{"formula": "tetragonal ordered Cd₀.₅Mg₀.₁₂₅Zn₀.₃₇₅Te", "sg": "I4̄m2", "xc": "PET-OMAD-S+D3(BJ) (machine-learned potential)", "bulk modulus [GPa]": 47}
{"formula": "Ni3Sn-type Ti₃In(0001) slab", "case": "4.7 Å thick layer", "xc": "revPBE", "density of states within about 0.2 eV of the Fermi level [states/eV per atom]": 2.195}
{"formula": "cubic CaCd₃(111) slab", "sg": "Pm3̄m", "case": "10.5 Å thick layer", "xc": "revPBE", "surface energy [J/m2]": 0.52}
{"formula": "rhombohedral ordered Cd₀.₇₅Hg₀.₂₅Se₀.₂₅Te₀.₇₅", "sg": "R3m", "xc": "PBEsol", "formation energy [eV/atom]": -0.33}
{"formula": "triclinic CdHg₃Zn₂Te₆", "sg": "P1", "case": "neutral mercury on the zinc site (Hg_Zn) (site 2 of 2), relative to the pure elements, supercell of 24 atoms", "xc": "PET-OMat-S+D3(BJ) (machine-learned potential)", "formation energy [eV]": 0.58}
{"formula": "MgOsO3", "sg": "R-3c", "xc": "MACE-MPA-0 (machine-learned potential)", "volume [Å³/atom]": 10.6}
{"formula": "orthorhombic Si₃Ge₂Sn", "sg": "Imm2", "xc": "PET-MAD-S 1.6 (machine-learned potential)", "volume [Å³/atom]": 23.3}
{"formula": "NbW2S6", "case": "neutral S-on-W antisite (site 1 of 2) in a sheet, 27-atom cell", "xc": "r²SCAN", "height between the outermost atoms [Å]": 3.195, "mean outward shift of the defect site's first shell of neighbours [Å]": 0.103, "largest shift of a host atom [Å]": 0.154}
{"formula": "Mo₃Te₂Se₄", "case": "two-dimensional crystal", "xc": "PBE", "formation energy [eV/atom]": -0.54}
{"formula": "B2 CsCl", "case": "neutral cesium vacancy (V_Cs), calculated in a cell of 32 atoms", "xc": "PBEsol", "remark": "doubtful: the moment doesn't fit the electron count, so bands are partly filled on this k-mesh", "theoretical widest gap near the Fermi level [eV]": 5.295, "theoretical gap between filled and empty levels [eV]": 0.000, "measured": "undoped CsCl (CsCl type, Pm-3m): band gap = 8.3 eV (mostly low-temperature values)"}
{"formula": "rhombohedral LaYAl₂O₆", "sg": "R32", "case": "neutral yttrium vacancy (V_Y), relative to the pure elements, supercell of 40 atoms", "xc": "PBEsol", "formation energy [eV]": 12.14}
{"formula": "ordered In₀.₅Al₀.₅N", "case": "slab model of the (112̄0) surface, film thickness ~8 Å, plane indexed on the ordered lattice, Ga replacing the outermost In atoms", "xc": "PBEsol", "mean distance to the nearest neighbour [Å]": 1.902, "height between the outermost atoms [Å]": 6.761, "distance from a replaced site to the nearest atom of the rest of the film [Å]": 1.845}
{"formula": "orthorhombic Ta₂NbAsO₁₀", "sg": "Amm2", "xc": "PBE", "formation energy [eV/atom]": -2.29}
{"formula": "monoclinic BaSeS(010) slab", "sg": "Cc", "case": "7.4 Å thick layer", "xc": "PBE", "mean distance to the nearest neighbour [Å]": 2.581, "distance between the film's outermost nuclei [Å]": 5.665, "shortest distance between two atoms [Å]": 2.257}
{"formula": "rhombohedral Y₂O₃", "sg": "R3̄c", "xc": "SCAN", "remark": "doubtful: it includes the strain energy of another functional's geometry", "formation energy [eV/atom]": -3.93, "measured": "Y2O3 (Ia-3): formation enthalpy = -1905.3 kJ/mol (298 K)"}
{"formula": "tetragonal HfO₂(100) slab", "sg": "P4₂/nmc", "case": "9.0 Å thick layer", "xc": "LDA", "ionization potential [eV]": 5.33}